Computed values

| crystal | space group | case | theory | remark | result |
|---|---|---|---|---|---|
| tetragonal CaCuF<sub>4</sub> | No. 140 | neutral missing copper atom (VCu), 24-atom cell | r²SCAN | doubtful: the moment doesn't fit the electron count, so bands are partly filled on this k-mesh | net spin moment of the cell 1.361 μB; largest spin moment on one atom 1.038 μB |
| willemite-II silicon nitride | No. 220 | neutral missing silicon atom (VSi), 28-atom cell | r²SCAN | - | net spin moment of the cell 4 μB |
| K2NaCl3 | P-3m1 | Se substituting for Cl (next to 6 K), under +1.5% of biaxial strain in the (0001) plane ({111} on the underlying cubic axes), 16.7% Se | BLYP | - | net spin moment of the cell 1 μB; largest spin moment on one atom 0.814 μB |
| cadmium thiogallate (CdGa<sub>2</sub>S<sub>4</sub>) | - | phosphorus on the sulfur site (PS), 1 in 20 | PBEsol | - | net spin moment of the cell 1 μB; largest spin moment on one atom 0.339 μB |